When AgBTe2 [I-42d] is calculated with r2SCAN+rVV10, the ρ_calc is 6.49 g/cm^3, the energy relative to competing phases is 180 meV/atom and the cohesive energy E_c is 3.47 eV per atom.
When TlPb2S2F [No. 139] is calculated with rev-vdW-DF2, the ρ_calc is 7.65 g/cm^3.
When Re2Ga3Ge [No. 99] is calculated with DFT (PBE), the ρ_calc is 12.19 g/cm^3, the energy relative to competing phases is 103 meV/atom, the cohesive energy E_c is 4.51 eV per atom and the DOS at E_F is 0.82 per eV per atom.
We ran r2SCAN+rVV10 on La3Th [Pm-3m] and found that its ρ_calc is 7.94 g/cm^3, its energy relative to competing phases is 56 meV/atom, its cohesive energy E_c is 4.71 eV per atom and its DOS at E_F is 1.81 per eV per atom.
We ran DFT (r2SCAN) on orthorhombic perovskite PbZrO3 [No. 55] and found that its ρ_calc is 8.00 g/cm^3, its energy relative to competing phases is 34 meV/atom and its cohesive energy E_c is 6.12 eV per atom. Experiment gives it a density of 8.3 g/cm³.
When Lu2Rh3Ge [R-3m] is calculated with DFT (r2SCAN), the ρ_calc is 11.88 g/cm^3, the energy relative to competing phases is -2 meV/atom, the cohesive energy E_c is 5.76 eV per atom and the DOS at E_F is 0.56 per eV per atom.
When ThCH [No. 164] is calculated with r2SCAN+rVV10, the ρ_calc is 9.03 g/cm^3, the energy relative to competing phases is 231 meV/atom, the cohesive energy E_c is 5.79 eV per atom and the DOS at E_F is 0.42 per eV per atom.
When Be7SiN6 [P31m] is calculated with DFT (r2SCAN), the ρ_calc is 2.87 g/cm^3, the energy relative to competing phases is 36 meV/atom and the cohesive energy E_c is 5.52 eV per atom.